Computed values

According to PET-OMAD-S (machine-learned potential), cubic ordered K<sub>0.5</sub>Na<sub>0.5</sub>ZnF<sub>3</sub> (Fm-3m) (at 6 GPa) has a volume of 12.2 Å3/atom.